Computed values

Pd at the Σ7 (21-30)[0001] symmetric tilt grain boundary in hcp Ru, one solute atom per 0.61 nm² by r2SCAN (remark: only its sign was checked against measurements; the host has moments that may be an artifact) -> Δ(2γ_int) per solute atom in the Rice-Wang model, solute in the as-cleaved position (negative = embrittling) -0.20 eV, change in work of separation per unit area (solute left in its as-cleaved position) -0.05 J m-2
clean bixbyite In₂O₃(111) surface, C atom (bonded to O and 2 C) of intact adsorbed hexafluoroacetylacetone (enol), surface concentration Γ = 0.56 nm⁻² by HSE06 ΔSCF on r2SCAN+rVV10 geometries (remark: its lab check passed, but had no case like this) -> C 1s BE (vs. E_vac of the adsorbate-free surface, one-point calibration to experiment) 291.92 eV
quartz (O₂Si) (space group P3₂21, No. 154), Hᵢ-V_Si, lowest-energy configuration for each charge state by r2SCAN (remark: depends on the cell's size; not checked against measurements) -> P_min (q = -1, EF at VBM), lowest principal value of the elastic dipole tensor Pij (P > 0 for expansion) -23.2 eV, intermediate principal value of the force dipole tensor (elastic dipole, positive for dilation of the crystal) in the -1 charge state, EF at the valence band top -6.0 eV, maximum eigenvalue of the elastic dipole tensor Pij for q = -1 and EF = E_VBM (positive = expansive) 4.7 eV
lone molybdenum adatom on otherwise adsorbate-free β-Si₃N₄(0001) by PBEsol (remark: the same calculation in r2SCAN+rVV10 missed its lab check on metal adatoms; the surface is metastable, as it has a lower form) -> adsorption energy referenced to the isolated gas-phase atom (negative if bound) -6.288 eV
amorphous Ga-Zn oxide (Ga:Zn = 2:1), O atom (bonded to 3 Ga; 2.66 Å from the defect) at an O vacancy holding one H (charge +1; as H on metal; the missing O was bonded to 2 Ga and 1 Zn; nearest metals Ga at 2.1 Å, Zn at 2.4 Å, Ga at 2.5 Å, Ga at 2.6 Å and Zn at 3.2 Å) by r2SCAN (remark: not checked against measurements; a learned potential made the glass; without the cell's charged background, about 0.2 eV higher per unit of positive charge; with the core hole its sign may differ) -> initial-state contribution to the O 1s binding energy shift from the average over O atoms in the defect-free film 0.94 eV, initial-state O 1s core-level binding energy shift relative to the same atom in the defect-free structure 0.48 eV
SeZn, Ti_Zn, net magnetization 0 μB (q = +2), 1 μB (q = +1) by r2SCAN -> mass-weighted structural difference ΔQ = (Σ mi ΔR_i²)^½ between charge states +2 and +1 2.14 amu^½ Å, largest single-atom relaxation between charge states +2 and +1 0.08 Å
AsGa, Ga_As-As_Ga, charge -1, spin 1/2, about C3v symmetry, nucleus: Ga with 4 As at 2.44 to 2.46 Å, 2.46 Å from the atom with the most spin, mean of 6 alike by r2SCAN on HSE06 geometries (remark: this charge is never the stable one; rough, as it's sensitive to the k-mesh; the isotropic part lacks core polarization; in a test radical the isotropic part was over 25% off the all-electron value) -> isotropic hyperfine parameter a(⁶⁹Ga) 39.0 MHz, anisotropic part (A∥ − a_iso)/2 of the ⁶⁹Ga hyperfine interaction 2.71 MHz
amorphous Ga-Zn-O with Ga:Zn = 1:1, H atom (neighbours Zn at 1.65 Å (which has 3 O), Zn at 1.79 Å (4 O); nearest O at 2.67 and 2.68 Å) at interstitial H (charge -1; as H on metal; nearest metals Zn at 1.6 Å, Zn at 1.8 Å, Ga at 2.8 Å, Zn at 2.9 Å and Zn at 2.9 Å) by LAK on r2SCAN geometries (remark: such values missed their lab check, which had only other elements; a learned potential made the glass; usually not the lowest form at this charge) -> C_Q(²H) 0.065 MHz, quadrupolar asymmetry 0.21
B–O bond cleavage in B(OH)₂-OSi(OH)₃ (a borosilicate glass cluster model) by HF₂⁻ in aqueous solution, 1 M etchant, 4 more waters treated explicitly, associative channel by ωB97M-V/SMD//B3LYP-D4 (remark: this method missed its lab check; the change with temperature is unreliable) -> overall free-energy barrier ΔG‡ (80 °C, largest climb from the reactants or any earlier minimum) 49.4 kJ/mol, common logarithm of the transition-state theory (TST) rate per bond per second in 1 molar etchant at 80 °C 5.6
F/a-HfO₂ at 6.7 F atoms nm⁻², N atom (bonded to 2 C and Hf, and to Hf of the surface; one of 2 alike) of intact adsorbed Hf(NMe2)4, surface concentration Γ = 0.84 nm⁻² by r2SCAN+rVV10 (remark: one small patch, and a learned potential made the glass; the surface is metastable, as it has a lower form) -> internuclear distance of the nitrogen-carbon bond 1.48 Å, internuclear distance of the nitrogen-hafnium bond 2.18 Å, adsorbate–surface N–Hf bond length 2.38 Å, vertical distance above the highest heavy atom of the adsorbate-free surface -0.3 Å
V_N near the SiO₂/Al₀.₂₅Ga₀.₇₅N interface on the polar faces of Al₀.₂₅Ga₀.₇₅N, 3.2 Å into the Al₀.₂₅Ga₀.₇₅N from interface 2 (N-face (000-1) Al₀.₂₅Ga₀.₇₅N against SiO₂), site bonded to 2 Al + 2 Ga by HSE06 (remark: one site in one model; includes a wider rearrangement of the stack; not converged with the cell's size; this method missed its lab check; includes rebonding) -> vertical charge transition level above the Al₀.₂₅Ga₀.₇₅N VBM (charge +2 → +1) 2.33 eV, E(q = +1, geometry of q = +2) − E(q = +1, relaxed geometry) 0.99 eV, vertical charge transition level above the Al₀.₂₅Ga₀.₇₅N VBM (charge +1 → +2) 0.37 eV, E(q = +2, geometry of q = +1) − E(q = +2, relaxed geometry) 0.97 eV, mass-weighted atomic displacement on charge capture or emission, ΔQ (+2/+1) 3.2 amu^½ Å
monoclinic O₂Zr (space group P2₁/c, No. 14), Ti_Zr-Ga_Zr, charge 0, spin 1/2, about C1 symmetry, nucleus: O with 1 Ga at 1.99 Å and 3 Zr at 2.22 to 2.40 Å, 2.59 Å from the atom with the most spin by r2SCAN on HSE06 geometries (remark: a lower, rearranged state exists; in a test radical the isotropic part was over 25% off the all-electron value) -> ¹⁷O isotropic hyperfine coupling constant -11.4 MHz, anisotropic part b of the ¹⁷O hyperfine interaction (A∥ = a_iso + 2b) -10.3 MHz
Ge(110), with one H on each top Ge atom, etch step (*Ge)(*GeH)2GeF + HCl(g) → (*GeH)2GeClF + *GeH (HCl breaking the Ge-Ge back bond), 1.36 nm² cell by r2SCAN+rVV10 (remark: this method missed its lab check on barriers) -> activation energy from the adsorbed state 1.84 eV, barrier height relative to the separated reactants 1.52 eV, backward activation energy Ea,b 1.76 eV
post-reaction complex of the gas-phase protolysis Co(CH₂CHCH₂)(CO)₃ + HI → CoI(CO)₃ + CH₃CHCH₂, singlet spin state by PBE0-D3(BJ)//ωB97X-D3(BJ) (remark: not checked against measurements) -> H_rel (298 K, separated reactants as zero) -101.6 kJ/mol
Al (space group Fm-3m, No. 225), randomly distributed substitutional Ar on Al sites, 2.9 for every 100 atomic sites of the perfect crystal by PBEsol (remark: many defects may have changed form on relaxing) -> typical Ar–Ar NN distance 4.44 Å, typical interatomic distance from argon to the closest aluminum atom 2.93 Å, typical Al–Al NN distance 2.78 Å
amorphous In-Zn-O with In:Zn = 1:2, Zn atom (bonded to 4 O; 3.60 Å from the defect) at an O vacancy with two H 4.1 and 4.2 Å away (charge 0; as two H on metals; the missing O was bonded to 4 In; the metals nearest to the vacant site are In at 2.3 Å, In at 2.6 Å, In at 2.6 Å, In at 2.8 Å and Zn at 3.0 Å) by HSE06 on r2SCAN geometries (remark: such values missed their lab check; a learned potential made the glass) -> ⁶⁷Zn quadrupolar coupling constant C_Q 33.8 MHz
gaseous Zn(NCO), name: (isocyanato)zinc by binary-encounter-Bethe (BEB) theory on G0W0 levels//ωB97X-D3(BJ) (remark: not checked against measurements) -> Maxwellian electron-impact ionization rate coefficient at Te = 2 eV 2.3e-16 m³/s, Maxwellian electron-impact ionization rate coefficient at Te = 3 eV 1.7e-15 m³/s, Maxwellian electron-impact ionization rate coefficient at Te = 5 eV 1e-14 m³/s, Maxwellian electron-impact ionization rate coefficient at Te = 10 eV 5.1e-14 m³/s
one Ir atom filling a single Zr vacancy 4.3 Å beneath the Si-terminated (021) facet of ZrSi₂, cell axes ordered c < a < b by rev-vdW-DF2 (remark: this method missed its lab check on pure metals) -> energy to replace one zirconium atom with iridium using the elemental solids as reservoirs 2.95 eV, segregation energy relative to the equivalent site 4.6 Å below the surface (negative if this site is favored) 0.11 eV
first intermediate in the aqueous cleavage of the Si-N bond of Si(NHSiH3)2(NH2)-NHSiH3 (a cluster model of silicon nitride) by HO2⁻ (keeping its O-O bond), 3 further explicit waters, etchant at 1 mol/L, associative path; at this point: adduct by ωB97M-V/SMD//B3LYP-D4 -> Wiberg bond order (WBO) of the silicon–nitrogen bond to the leaving group 0.74, IAO partial charge of the central Si 1.68 e, intrinsic atomic orbital (IAO) charge of the departing nitrogen -1.17 e, Si–O Wiberg index for the newly created bond 0.38
AlN, Asᵢ, charge-neutral paramagnetic centers with 1 unpaired electron, N_def = 1×10^20 cm^-3 by r2SCAN + T-matrix and Boltzmann transport (remark: this method missed its lab check; leaves out scattering by the defect's spin or reorientation) -> average phonon-defect scattering rate at 2 THz due to force-constant changes only 1.0 ns⁻¹, average phonon-defect scattering rate at 3 THz due to force-constant changes only 6.7 ns⁻¹, average phonon-defect scattering rate at 4 THz due to force-constant changes only 38 ns⁻¹, average phonon-defect scattering rate at 6 THz due to force-constant changes only 190 ns⁻¹, average phonon-defect scattering rate at 8 THz due to force-constant changes only 180 ns⁻¹, average phonon-defect scattering rate at 12 THz due to force-constant changes only 180 ns⁻¹
O₄SiZr (space group I4₁/amd, No. 141), V_Zr-F_O, charge 0, spin 1/2, about C1 symmetry, nucleus: F with 1 Si at 1.62 Å and 1 Zr at 2.48 Å, part of the defect, 3.17 Å from the atom with the most spin by PBEsol on HSE06 geometries (remark: this charge is never the stable one) -> N↑ − N↓ in the atom's Voronoi cell 0.000 electrons
2H-stacked MoS₂ (P63/mmc) in which rhenium substitutes for 4.17% of the molybdenum atoms (impurity density 7.7×10²⁰ cm⁻³), non-SOC calculation, bulk layered phase, ordered array of charge-neutral dopants, undoped lattice constants from r2SCAN+rVV10 by HSE06 on r2SCAN+rVV10 geometries (remark: not checked against measurements) -> energy of the lowest split conduction-band-edge level in the doped crystal relative to the undoped edge -0.065 eV, spectral weight of the lowest sublevel of the split CBM 63 %, dopant-induced shift of the second-lowest CBM sublevel -0.002 eV, spectral weight of the first excited sublevel of the split conduction band minimum (CBM) 35 %
beta-Ga2O3 (space group C2/m), Se on O's site, on the O site with 4 Ga neighbours at a mean 2.01 Å, net spin 1 μB at charge +5 and 0 μB at charge +4 by HISS (remark: it has rearranged away from the named sites; one charge is never the lowest (negative U); an unsure charge correction; this method missed its lab check) -> (+5/+4) level relative to the valence band maximum 1.06 eV, (+5/+4) level's depth below the conduction band minimum 4.33 eV
Ni(dmap)2 adsorbed on Ni/Si-terminated NiSi(111) precovered with 1.3 dmap per nm², 1.54 nm² cell, dmap: 1-dimethylamino-2-propoxide by rev-vdW-DF2 -> d(Ni_ads–Si_surf), shortest 2.13 Å, shortest bond from adsorbate Ni to surface Ni 2.65 Å, d(O_ads–Si_surf), shortest 1.69 Å, longest carbon-carbon bond length in the adsorbate 1.55 Å, Ni–O bond length in the adsorbate 2.21 Å, longest carbon-oxygen bond length in the adsorbate 1.46 Å
surface reaction CC(O)CCHO* + O* ⟶ CC(O)CCO* + OH* on the Ir(100) slab by RPBE//rev-vdW-DF2 (remark: not checked against measurements) -> reaction energy for separately adsorbed reactants and products -0.15 eV
hydroxylated h-La₂O₃(0001) with 10.0 OH/nm², reaction O-AlEt2* + H2O → O-AlEt(OH)* + C2H6 (co-reactant's ligand exchange; following O-H* + AlEt3 → O-AlEt2* + C2H6; the grafted Al is bonded to one O and one OH of the surface), 1.20 nm² surface cell by ωB97M-V//r2SCAN+rVV10 (remark: r2SCAN+rVV10 missed its lab check on barriers; a higher saddle may lie on the way; the barrier may be largely the molecule's release from another site; the saddle covers only a later part of the step; the saddle covers only part of the step) -> reverse barrier height with respect to the products in their adsorbed state 2.05 eV
MgO, V_Mg-Ga_Mg, charge +2, spin 3/2, about C2v symmetry, nucleus: O with 5 Mg at 2.09 to 2.20 Å, 2.97 Å from the atom with the most spin, mean of 2 alike by HSE06 -> p contribution to the site's PAW-sphere spin magnetisation 0.444 electrons
gaseous FeBr2(CO)2, name: dibromodicarbonyliron by G0W0@ωB97X-D3(BJ)//ωB97X-D3(BJ) (remark: not checked against measurements) -> electron binding energy of occupied level 13, numbered downward from the highest with degenerate levels taken together 13.7 eV, electron binding energy of occupied level 14, numbered downward from the highest with degenerate levels taken together 14.1 eV, electron binding energy of occupied level 15, numbered downward from the highest with degenerate levels taken together 16.1 eV, electron binding energy of occupied level 16, numbered downward from the highest with degenerate levels taken together 16.6 eV, electron binding energy of occupied level 17, numbered downward from the highest with degenerate levels taken together 17.0 eV, electron binding energy of occupied level 18, numbered downward from the highest with degenerate levels taken together 17.3 eV
a-InGaZnO (In:Ga:Zn = 2:1:1), Ga atom (neighbours O at 1.86, 1.87, 1.95, 1.95 and 1.97 Å; nearest metal In at 2.95 Å; 5.31 Å from the defect) at an O vacancy with one H 2.4 Å away (charge 0; as H on metal; the missing O was bonded to 1 In and 2 Ga; the metals nearest to the vacant site are In at 1.8 Å, In at 2.4 Å, Ga at 2.6 Å, Zn at 3.0 Å and Ga at 3.5 Å) by HSE06 on r2SCAN geometries (remark: a learned potential made the glass; this form is never the stable one in HSE06) -> s-like net spin within the atom's PAW radius 0.001 electrons, p spin population ρp inside the atom's PAW sphere 0.001 electrons, local d spin magnetization in the PAW sphere 0.001 electrons
gaseous CuMe2, name: dimethylcopper by binary-encounter-Bethe (BEB) theory on G0W0 levels//ωB97X-D3(BJ) (remark: not checked against measurements) -> Maxwellian electron-impact ionization rate coefficient at Te = 2 eV 2.9e-16 m³/s, Maxwellian electron-impact ionization rate coefficient at Te = 3 eV 2.1e-15 m³/s, Maxwellian electron-impact ionization rate coefficient at Te = 5 eV 1.3e-14 m³/s, Maxwellian electron-impact ionization rate coefficient at Te = 10 eV 6.6e-14 m³/s
Zn_Al defect near the interface between amorphous Al₂O₃ and the amorphous InGa₃Zn₂O₈ beneath it, d = 1.5 Å from interface 1 into a-Al₂O₃, local coordination 4 × O by HISS (remark: one site in one model; the same calculation in HSE06 missed its lab check) -> thermodynamic transition level ε(0/-1) relative to the valence band maximum of amorphous InGa₃Zn₂O₈ 1.18 eV
a-InGaZnO (In:Ga:Zn = 2:2:1), O atom (neighbours Ga at 1.95 Å (which has 5 O), Ga at 2.05 Å (5 O), In at 2.19 Å (5 O), In at 2.29 Å (6 O)), no defects, quench #7, broadening = 1 eV, energy calibrated to expt. ZnO peak by r2SCAN with a full core hole (remark: not checked against measurements; a learned potential made the glass) -> O K-edge absorption cross section at the 1st of 3 peaks 1.25 Mb, oxygen K-edge photoabsorption cross section at peak 2 of 3 0.71 Mb, O K-edge absorption cross section at the 3rd of 3 peaks 0.62 Mb